DFT results

crystal & system & functional & remark & isotropic ⁸⁹Y hyperfine coupling a [MHz] & axial ⁸⁹Y hyperfine coupling b (A∥ = a + 2b) [MHz] \\
\hline
C-type yttrium(III) oxide & $\mathrm{Ni_{Y}}$, charge -1, spin 1, on the Y site with 6 O at a mean 2.28 Å, about S6 symmetry, nucleus: Y with 6 O at 2.22 to 2.36 Å, 3.97 Å from the atom with the most spin, mean of 6 alike & r2SCAN on HSE06 geometries & hardly checked against measurements for such a metal; the isotropic part lacks core polarization & -0.49 & -0.11 \\